Simulation summary

Calculations on Rh on Si's site in GeSi3 (P-4m2) (an ordered alloy, on the 1c site with 4 Si neighbours at a mean 2.36 Å) with DD-RSH-CAM yield a d_min(Rh–Si), q = +1 of 2.30 Å, a magnitude of the Rh displacement from its lattice site for defect charge +1 of 0.08 Å, a d_min(Rh–Si), q = 0 of 2.29 Å, a magnitude of the Rh displacement from its lattice site for defect charge 0 of 0.11 Å, a d_min(Rh–Si), q = -1 of 2.27 Å and a magnitude of the Rh displacement from its lattice site for defect charge -1 of 0.29 Å.